Simulation summary

compound & space group & case & method & remark & result \\
\hline
indium gallium zinc oxide InGaZnO$_{4}$ & P2/m & Al–O complex (Al$_{\mathrm{Ga}}$–O$_{\mathrm{i}}$), Ga and Zn ordered in rows, charge -2, atom: O with 1 Ga at 1.87 Å, 3 Zn at 1.98 to 2.15 Å and 1 O at 2.42 Å, part of the defect & DFT-r2SCAN & - & Bader charge of O (ground state) -1.29 e \\
intermediate in the aqueous cleavage of the P-O bond of [PH(O)2-OCH2CH3]⁻ by OH⁻ & - & 3 further explicit waters, etchant at 1 mol/L, associative path; at this point: adduct & ωB97M-V/SMD//B3LYP-D4 & continuum solvation is poor at so high a charge & P-O Wiberg bond order (bond to the leaving group) 0.41; intrinsic atomic orbital charge on the central P 1.89 e; intrinsic atomic orbital charge on the leaving O -0.75 e \\
gaseous Sr(C5Me5) & - & name: (pentamethylcyclopentadienyl)strontium & ωB97X-D3(BJ) & - & zero-point energy 6.038 eV \\
gaseous HfCpH2⁻ & - & singlet, anion of: (cyclopentadienyl)dihydridohafnium & ωB97X-D3(BJ) & a ground state's spin is unsure & shortest Hf-C distance (center to ligand) 2.311 Å; longest Hf-C distance (center to ligand) 2.562 Å; Hf-H distance (center to ligand) 1.947 Å; smallest Cp-Hf-H angle 112 degrees; largest Cp-Hf-H angle 126 degrees; H-Hf-H angle 122 degrees \\
the aqueous reaction H2O + GeF2(SiH3)2 → GeF2(OH)(SiH3) + SiH4 & - & undissociated molecules at 1 mol/L in pure water, no explicit solvent & ωB97M-V/C-PCM//B3LYP-D4 & checked against only a few measurements & Gibbs energy of reaction at 25 °C -41.7 kJ/mol \\
α-cristobalite SiO2(101) with 4.9 single silanols per nm² & - & etch step (*CH2)2(*O)SiF + H(g) → (*CH2)(*O)SiHF + *CH2• (H• breaking the Si-C back bond, from the Si side; CH2 in place of two of the site's O neighbours), 1.63 nm² cell & transition-state theory on r2SCAN+rVV10 & this method missed its lab check on barriers; semilocal DFT tends to lower or remove radicals' barriers & log10 of the rate of crossing the barrier in s⁻¹ (from the gas at 1 Torr, per free site, 25 °C) -6.4; log10 of the rate of crossing the barrier in s⁻¹ (from the gas at 1 Torr, per free site, 250 °C) -1.7; log10 of the rate of crossing the barrier in s⁻¹ (from the gas at 1 Torr, per free site, 600 °C) 0.7 \\
Pca2₁ HfO$_{2}$ with an uncompensated oxygen-vacancy concentration of 3.12% of the O sublattice & - & (001) film at 0% biaxial strain, Hf32O62 cell, single domain, axis 1 the long one and 3 along the polarization as counted from fluorite & DFT-PBEsol & not checked against measurements & piezoelectric constant d33,f of a clamped film (along its normal) -4.44 pm/V \\
intermetallic NiAl & Pm$\bar{3}$m & Si-for-Al substitution & PBEsol + defect scattering theory & not checked against measurements & residual resistivity in the dilute limit 0.740 μΩ cm per at.% \\
the reaction Rh(Cp)* → Rh* + (Cp)* on Rh(111) & - & - & harmonic transition-state theory on rev-vdW-DF2 & this method missed its lab check on barriers; DFT didn't follow the whole path & log10 of the forward rate constant in s⁻¹ (200 °C) 4.7; log10 of the forward rate constant in s⁻¹ (300 °C) 5.9; log10 of the forward rate constant in s⁻¹ (400 °C) 6.7; log10 of the backward rate constant in s⁻¹ (300 °C, per site at unit coverages) 7.3 \\
dissociative electron capture by gaseous SiHBr$_{3}$ to give SiBr$_{3}$⁻ and atomic hydrogen & - & - & ωB97M-V//ωB97X-D3(BJ) & not checked against measurements & thermochemical threshold energy at 0 K 0.55 eV \\
gaseous WCp(CO)2⁻ & - & triplet, anion of: dicarbonyl(cyclopentadienyl)tungsten & ωB97X-D3(BJ) & a ground state's spin is unsure & zero-point energy 2.740 eV \\
bare C54-TiSi2(001) & - & surface Si atom (bonded to H, Si and 4 Ti; level with the adsorbate-free surface's top heavy atom) beside reacted AsH3 (split into AsH2 (on Si and Ti) and H (on Si and Ti)), coverage 0.64 per nm² & PBEsol ΔSCF on r2SCAN+rVV10 geometries & its lab check passed, but had no case like this; the thin slab distorts; the surface is metastable, as it has a lower form; other products may be lower & core-level Si 2p3/2 binding energy (from the Fermi level, calibrated to one measured line) 99.60 eV; core-level Si 2p3/2 binding-energy shift (relative to the substrate's own line) 0.44 eV \\
wurtzite GaN & P63mc & interstitial N, in its lowest form at each charge & DD-r2SCAN & not checked against measurements & transition level above valence band (0/-1) 2.87 eV; pressure coefficient of the transition level's height above the valence band (0/-1) 3 meV/GPa; pressure coefficient of the transition level's depth below the conduction band (0/-1) 35 meV/GPa \\
a-InZnO (In:Zn = 1:1) & - & Zn atom (bonded to 4 O; 2.71 Å from the defect) at interstitial H (charge -1; as a hydroxyl; nearest metals Zn at 2.4 Å, Zn at 2.6 Å, Zn at 2.7 Å, Zn at 2.7 Å and Zn at 2.9 Å) & DFT-r2SCAN & such values missed their lab check; a learned potential made the glass; it may ionize in a larger cell; metals trap two of the electrons, and in HSE06 such forms are almost never as stable as charge +1; includes a lasting rearrangement of the glass & quadrupole coupling C_Q of ⁶⁷Zn 23.9 MHz; field-gradient asymmetry η 0.60 \\
amorphous-phase HfO$_{2}$, θ(F) = 6.7 nm⁻² & - & ligand transfer F* + Hacac → acac* + HF, which hands acac to a top Hf atom (originally bonded to 5 F and 1 O), 1.19 nm² cell & RPBE//r2SCAN+rVV10 & not checked against measurements; one patch of a glass that a learned potential made; the product has a lower form; the surface is metastable, as it has a lower form & reaction energy (from the separated reactants to the separated products) 0.24 eV; desorption energy of the gaseous product 0.19 eV \\
H_i near the a-Al$_{2}$O$_{3}$/a-InGaZn$_{4}$O$_{7}$ interface & - & 4.5 Å into the amorphous Al2O3 from interface 1, bonded to 1 O at charge +1, bonded to 2 Al at charge -1 & DFT-HSE06 & one site in one model; a metastable level; this method missed its lab check; includes rebonding & vertical level above valence band of amorphous InGaZn4O7 (charge -1 to 0) 0.10 eV; relaxation energy after the vertical transition (charge -1 to 0) 1.74 eV; mass-weighted displacement ΔQ between the charge states (0/-1) 6.2 amu^½ Å \\
rutile SnO$_{2}$ & P4$_{2}$/mnm & B-for-Sn substitution, in the growth that favours it most, with chemical potentials relative to the elements of -4.7 eV for B and -3.41 eV for Sn & r2SCAN with HSE06 band edges + a polaron self-interaction correction & not checked against measurements & formation energy with Fermi level at valence band top (charge 0) 4.47 eV; formation energy with Fermi level in mid gap 4.47 eV \\
gaseous BCl(NHMe) & - & name: chloro(methylamido)boron & ωB97M-V//ωB97X-D3(BJ) & not checked against measurements & adiabatic electron affinity 0.78 eV \\
thermal ALD of iridium on Ir(111) with IrH(CO)$_{4}$ as the precursor, followed by HI and then H$_{2}$ & - & doses: 10 Pa for 2 s then 100 Pa for 10 s then 100 Pa for 10 s, with 5 s purges & a mean-field microkinetic model on r2SCAN+rVV10//rev-vdW-DF2 (worse than guessing on published processes) & this model missed its lab check; the model has no sink for the precursor's carbon, so any that stays limits growth; unlimited, CVD-like growth from an endless supply of gas, with solid C favoured & net Ir growth per cycle (200 °C) 310 atoms/nm²; net Ir growth per cycle (300 °C) 34000 atoms/nm²; net Ir growth per cycle (400 °C) 120000 atoms/nm² \\
substitutional Sb at a site 4.6 Å below the Nb(110) surface & - & - & BEEF-vdW on rescaled rev-vdW-DF2 geometries & the same calculation in rev-vdW-DF2 missed its lab check on pure metals & substitution energy (Sb taken from gaseous SbH3 minus 3/2 H2, Nb returned to solid Nb) -2.13 eV \\
Ru & P6$_{3}$/mmc & substitutional Li atom & DFT-r2SCAN & - & Bader charge of Li 0.83 e; magnetic moment of Li 0.0 μB; relaxation volume -1.3 Å³; shortest Li-Ru distance 2.65 Å \\
amorphous In-Ga-Zn oxide (In:Ga:Zn = 3:1:1) & - & Zn atom (neighbours O at 1.89, 1.93, 2.05 and 2.19 Å; nearest metal In at 3.12 Å; 2.07 Å from the defect) at an O vacancy (charge +2; the missing O was bonded to 2 In, 1 Ga and 1 Zn; nearest metals Zn at 2.1 Å, In at 2.4 Å, Ga at 2.5 Å, In at 2.7 Å and Zn at 3.3 Å) & r2SCAN ΔSCF & not checked against measurements; a learned potential made the glass; includes a lasting rearrangement of the glass; without the cell's charged background, about 0.2 eV higher per unit of positive charge & core-level Zn 2p binding-energy shift (relative to its element's mean in the defect-free film) 0.41 eV \\
osmium silicide OsSi & Pm$\bar{3}$m & - & r2SCAN + Boltzmann transport with electron-phonon scattering & this method missed its lab check & phonon-limited resistivity at 295 K 4.51 μΩ cm; electron mean free path at 295 K, as ρλ over the phonon-limited resistivity 35.7 nm \\
intermetallic Lu$_{6}$Ni$_{2}$Sn & Immm & r2SCAN structure, axes a < b < c & DFT-r2SCAN & - & ballistic conductance per area (across the (001) plane) 0.165 ×10¹⁵ S/m²; ballistic conductance per area (across the (100) plane) 0.187 ×10¹⁵ S/m²; ballistic conductance per area (across the (010) plane) 0.172 ×10¹⁵ S/m²; ballistic conductance per area (across the (110) plane) 0.181 ×10¹⁵ S/m²; ballistic conductance per area (across the (101) plane) 0.181 ×10¹⁵ S/m²; ballistic conductance per area (across the (011) plane) 0.169 ×10¹⁵ S/m² \\